Computed values

orthorhombic tridymite (SiO₂) in C222₁, ε_biax = +2.4% in the (001) plane
functional: HSE06@PBE
theoretical E_gap: 7.24 eV
experiment: unstrained SiO2 (phase not stated): band gap = 9.0 eV (300 K)

Sn₂GeSe₆ in P-31m, ε_biax = +1.2% in the (0001) plane
functional: DFT-LDA
cell volume per atom: 23.8 Å3/atom

GaTe, sheet
functional: MACE-MPA-0+D3(BJ) (machine-learned potential)
lowest zone-centre optic mode frequency (negative when imaginary): 44.85 cm^-1

BaNiF₄ in Cmc2₁
functional: optB88-vdW
magnetic moment per atom: 0.33 μ_B/atom

GeSi₁₃ in R3m
functional: TPSS
mh* (harmonic average over directions): 0.235 m₀

ZrAl in Pm-3m
functional: DFT (PBEsol)
cell volume per atom: 18.9 Å3/atom

InGa₂AlO₆ in R3, uniaxial strain ∥ [1-100]: -0.5%
functional: DFT (PBEsol)
theoretical E_gap: 2.62 eV

zinc-blende CdO, under biaxial strain of +1.5% in the (001) plane, other dimensions fixed
functional: DFT-LDA
lowest zone-centre optic mode frequency (negative when imaginary): 327.6 cm^-1

B1 CsH
functional: DFT (PBE)
bulk modulus K: 9 GPa
experiment: bulk modulus = 8 GPa (NaCl structure)

AgFeC₂O₆ in R-3, -3% axial strain along [0001] at fixed cross-section
functional: revPBE
remark: not the ground state
magnetic moment per atom: 0.50 μ_B/atom

WMoIr₂Co₄ in Amm2
functional: r2SCAN meta-GGA
density of states within about 0.2 eV of the Fermi energy: 0.477 states/eV per atom
spin polarisation near the Fermi level: 6.82 %
largest local magnetic moment (spin contribution): 1.206 μ_B

AlPN₂, 2D form, biaxially strained in plane by +1.6%
functional: HSE06 hybrid DFT
electron affinity: 4.11 eV